Simulation summary

compound; method; remark; result
Pm-3m ErMg(110)/I222 Ag2BaSnS4(100) stack; r²SCAN+rVV10; this method failed a lab check: work of separation; work of separation 2.44 J/m²
Pm-3m LaAlO3(110)/P-3m1 CaMg2As2(0001) stack; r²SCAN+rVV10; -; "work of separation 1.08 J/m²; shortest distance across 1.95 Å; interface dipole -0.118 eV"
Pm-3m TmTl(100)/P-42m AgIn5Se8(001) stack, fit 2; r²SCAN+rVV10; this method failed a lab check: work of separation; work of separation 3.06 J/m²
Pm-3m NdZn(100)/Fm-3m TiN(100) stack; r²SCAN+rVV10; -; "work of separation 1.60 J/m²; shortest distance across 2.52 Å; contact potential 0.0823 eV"
P3_121 Te(10-10)/P-3m1 Hf2N2S(01-11) stack; r²SCAN+rVV10; -; "work of separation 0.480 J/m²; shortest distance across 2.73 Å; interface dipole -0.492 eV"
F-43m SiC(111)A/P6_3mc AlN(0001)B stack, fit 2; r²SCAN+rVV10; -; "work of separation 7.08 J/m²; shortest distance across 1.82 Å; interface dipole 1.59 eV"
F-43m YNiSb(110) on P42/mnm TiO2(110); r²SCAN+rVV10; -; "work of separation 1.57 J/m²; shortest distance across 2.11 Å; interface dipole -1.19 eV"
P63/mmc BN(0001) on C2/m SrBi2O4(100); r²SCAN+rVV10; -; "work of separation 0.298 J/m²; shortest distance across 3.34 Å; interface dipole -0.0351 eV"